Simulation summary

amorphous SiO2 with 4.1 OH per nm², reaction O-H* + Ru(tmm)(CO)3 → O-Ru(CO)3(tmm·H)* (Ru(tmm)(CO)3 = tricarbonyl(trimethylenemethane)ruthenium) at a full inhibitor layer of tris(dimethylamino)(methyl)silane (bound by SiMe(NMe2)3 + H* → SiC5H15N2* + C2H7N; 1.4 per nm²), less one molecule per cell,, 1.45 nm² cell / r2SCAN+rVV10 (remark: one patch of a glass that a learned potential made; the slab has a lower form) / TS bond length of the reacting H–C pair 1.26 Å / TS bond length of the reacting Ru–O pair 3.03 Å / TS bond length of the reacting O–H pair 1.51 Å / TS bond length of the reacting Ru–C pair 2.44 Å